Computed values

(110) surface of silicon with every outermost atom terminated by a single hydrogen atom, etch step (*Si)(*SiH)2SiCl + Cl2(g) → (*SiH)2SiCl2 + *SiCl (Cl2 breaking the Si-Si back bond), cell area 1.25 nm²
functional: r2SCAN+rVV10
change in supercell dipole along the outward surface normal, from the pre-reaction surface to the post-reaction surface free of gaseous products: -0.22 e Å